Computed values

perturbation theory (r2SCAN) gives GaTe (space group #164) (temperature: 600, bands: hse06, carriers: holes, doping: 19) an electronic dielectric constant supplied to AMSET of 8.8.

Boltzmann equation in r2SCAN gives NdBiHf2O7 (space group #9) (temperature: 300) a mean phonon Γ/ω (r2SCAN, 300 K) of 6.3 % and a wave-like tunneling fraction of the lattice thermal conductivity at 300 K calculated with r2SCAN of 60 %.

Boltzmann equation in r2SCAN+rVV10 predicts that Mg2SnSe4 (space group #65) (temperature: 300) has an isotropic average of the lattice thermal conductivity tensor at 300 K (Boltzmann transport, r2SCAN meta-GGA) of 3.36 W/mK, a lattice thermal conductivity along the least conductive direction at 300 K (dispersion-corrected r2SCAN) of 2.32 W/mK, a r2SCAN+rVV10 anisotropy ratio (max/min) of the lattice thermal conductivity at 300 K of 2.3, a mean fractional phonon linewidth ⟨Γ/ω⟩ at T = 300 K from vdW-corrected r²SCAN of 2.5 % and a fraction of the phonon thermal conductivity carried by interband tunneling at 300 K (r2SCAN BTE) of 5.16 %.

Boltzmann equation in PET-OMat, on a structure that the potential relaxed and DFT didn't predicts that CeThO4 (space group #166) (temperature: 300) has an average lattice thermal conductivity at 300 K from the Boltzmann transport equation with a machine-learned potential of 8.10 W/mK, a phonon thermal conductivity in the direction of highest conductivity at 300 K from Boltzmann transport calculations with an ML potential of 8.21 W/mK, a LTC in the most thermally resistive direction at 300 K from the phonon Boltzmann equation with MLIP force constants of 8.04 W/mK, a lattice thermal conductivity anisotropy ratio κ_max/κ_min at 300 K (BTE, machine-learned potential) of 1.02, a mean lattice contribution to the thermal conductivity at 300 K with all elements monoisotopic (Boltzmann equation, machine-learnt potential) of 8.10 W/mK and an average phonon broadening relative to mode frequency at 300 K from the BTE with a machine-learning force field of 2.74 %.

DFT-r2SCAN predicts that Sr4Hf2Ta9Fe10Sb11S4 (space group #119) has a crystallographic density D_x of 9.22 g/cm³, an energy above the convex hull of competing phases of 29 meV atom⁻¹, an energy of cohesion of 5.10 eV/atom and a density of states at the Fermi energy of 0.03 per eV per atom.

r2SCAN+rVV10 gives Na2Ag4PbBr4Cl4 (space group #139) a compression modulus of 34 GPa.

vdW-DF3-opt2 gives BaAlSi (space group P-6m2) a crystallographic density D_x of 3.91 g/cm³, an energy above the convex hull of competing phases of -30 meV atom⁻¹ and a density of states at the Fermi energy of 0.54 per eV per atom.

DFT-r2SCAN gives Ti4VN3 (space group #12) a mean atomic volume of 11.3 Å³ per atom.